With a mean-field microkinetic model on RPBE//rev-vdW-DF2 (worse than guessing on published processes), we obtain for thermal ALD of Ni2Al3 on Al-terminated Ni2Al3(10-11) from Ni(EtCp)2, then Al(CH3)3, then H2 (doses: 10 Pa for 2 s then 100 Pa for 10 s then 100 Pa for 10 s, with 5 s purges) (remark: this model missed its lab check; the model has no sink for the precursor's carbon, so any that stays limits growth; no growth of Ni2Al3, with solid C favoured; that may be false, as this functional puts deposition too far uphill) a net number of Al atoms deposited per unit area per cycle at 200 °C of 0.00 atoms/nm² and a net number of Ni atoms deposited per unit area per cycle at 200 °C of 0.00 atoms/nm².

With a mean-field microkinetic model on rev-vdW-DF2 (worse than guessing on published processes), we obtain for thermal ALD of NiAl on Al/Ni-terminated NiAl(110) from Ni(dmap)2, then AlH3(N(CH3)3) (doses: 10 Pa for 2 s then 100 Pa for 10 s, with 5 s purges, dmap: 1-dimethylamino-2-propoxide) (remark: this model missed its lab check; growth from the precursor alone may be false; the model has no sink for the precursor's carbon, so any that stays limits growth; unlimited, CVD-like growth from an endless supply of gas, off the film's composition, with solid AlN favoured; the co-reactant alone keeps depositing its own metal) a net number of Al atoms deposited per unit area per cycle at 100 °C of 1.4e+06 atoms/nm² and a net number of Ni atoms deposited per unit area per cycle at 100 °C of 2.2 atoms/nm².

With a mean-field microkinetic model on RPBE//rev-vdW-DF2 (worse than guessing on published processes), we obtain for thermal ALD of CuAl on Al/Cu-terminated η2-CuAl(001) (axes b < c < a) from Cu(acac)2, then Al(C2H5)3 (doses: 10 Pa for 2 s then 100 Pa for 10 s, with 5 s purges, acac: acetylacetonate) (remark: this model missed its lab check; growth from the precursor alone may be false; the precursor already loosens a ligand as it lands; the model has no sink for the precursor's carbon, so any that stays limits growth; saturation is unsure, as dense layers rebuild the surface; no growth of CuAl, with solid Al2O3 favoured; that may be false, as this functional puts deposition too far uphill) a net number of Al atoms deposited per unit area per cycle at 100 °C of 0.00 atoms/nm², a net number of Cu atoms deposited per unit area per cycle at 100 °C of 0.00 atoms/nm², a net number of Al atoms deposited per unit area per cycle at 200 °C of 0.00 atoms/nm² and a net number of Cu atoms deposited per unit area per cycle at 200 °C of 0.00 atoms/nm².